an elementary silicon diffusion step along the O–Si⁴⁺–O linkage in model A of the Si(001)–SiO<sub>2</sub> boundary with +0.7% applied strain (around site 30, Si–O–Si = 161° and 154°) was studied in PET-MAD (a learned potential), where its total-energy change for the migration step equals -0.213 eV and its hopping barrier equals 0.558 eV.